Calculated properties

NbMg4S5 (No. 87); PBEsol; second-order elastic constant C33: 222.9 GPa; second-order elastic constant C44: 26.19 GPa; highest Gamma-point phonon wavenumber of the calculated cell: 333.0 cm^-1; VRH Poisson's ratio: 0.300; vL (polycrystal): 6.475 km/s; vt (polycrystal): 3.459 km/s
HgZnTeSe (No. 8); PBEsol; E_form: -0.33 eV atom⁻¹
GeSi4C5 (No. 156); PBEsol (remark: without LO-TO splitting); top zone-centre optical mode: 911 cm^-1
Au2YSi2 (No. 139); LDA (VWN); electronic density of states near the Fermi level (within about 0.2 eV): 0.242 states/eV per atom
Nb2La5O12 (No. 12); r2SCAN+D3(BJ) (remark: doubtful: a missing or small moment may come from starting with too little spin, or none); electronic density of states near the Fermi level (within about 0.4 eV): 0.107 states/eV per atom
C49 ZrSi2, (001) plane strained biaxially by -1%; PET-OMat-S (machine-learned potential); total energy per atom referenced to zero strain: 2.010 meV per atom; average of the two in-plane principal stresses (tension taken as positive): -1.974 GPa
Sn5S2Se2Te (No. 160); PBEsol; E_form: -0.42 eV atom⁻¹
Ba3Sc2ZrO9 (P-3m1); PBEsol; electronic density of states near the Fermi level (within about 0.4 eV): 0.803 states/eV per atom